First-principles data

According to mTASK, a slab model of the (001) surface of BiZrSc (slab thickness of about 8 Å, indexed in the ordered cell, Sc atoms nearest the surface replaced with Lu) has a density of electronic states g(E) within roughly 0.2 eV on either side of the Fermi level of 0.471 states/eV per atom. At the DFT (PBEsol) level, a (100) film of Mg2LaSnGe (about 9 Å thick, with Cd for the outermost Mg) (remark: doubtful) shows a density of electronic states g(E) within roughly 0.2 eV on either side of the Fermi level of 0.477 states/eV per atom.